First-principles data

At the r²SCAN level, monoclinic Ca7Sc16Se32Zn [C2/m] shows a volume of 25.1 Å^3/atom. At the r²SCAN level, orthorhombic AlHfMo (011) [Cmcm] shows a surface formation energy of 2.38 J/m^2. At the r2SCANh level, HgZn15Ge16O48 [R3] shows a volume of 9.9 Å^3/atom. According to r²SCAN, tetragonal GeLaMgSi [I4_1/amd] has a mass density of 4.96 g/cc, an energy relative to the most stable decomposition products of -24 meV atom⁻¹, an E_coh per atom of 4.24 eV per atom and a total DOS at the Fermi energy of 0.21 per eV per atom.